Compound & System & Theory & Remark & Result \\
\hline
Si$_{3}$Ge (space group P-4m2) in which Ga replaces 0.694% of the Si atoms (2.5×10²⁰ cm⁻³) & ordered alloy, periodic neutral dopants, site beside 2 Si and 2 Ge, undoped r2SCAN lattice, site symmetry mm2 & r2SCAN & not checked against measurements; another form is close in energy, and other methods may prefer it & mean nearest-neighbor distance of Ga 2.401 Å; shortest nearest-neighbor distance of Ga 2.386 Å; longest nearest-neighbor distance of Ga 2.416 Å; displacement of Ga from the lattice site 0.01 Å; mean nearest-neighbor distance of the replaced atom in the undoped host 2.379 Å; mean linear lattice strain if the cell were freed 0.023 % \\
fluorinated (0001)-oriented alpha-phase Al$_{2}$O$_{3}$, fluorine areal density 10.2×10¹⁴ cm⁻² & ligand transfer F* + B(CH3)3 → CH3* + BF(CH3)2, which hands CH3 to a top Al atom (originally bonded to 2 O and 2 F), periodic surface cell, 1.37 nm² in area & rev-vdW-DF2//r2SCAN+rVV10 & r2SCAN+rVV10 missed its lab check on barriers; a more strongly bound state lies off this path; the starting site has a lower form & overall barrier (largest rise from any state to a later one, desorption included) 0.37 eV \\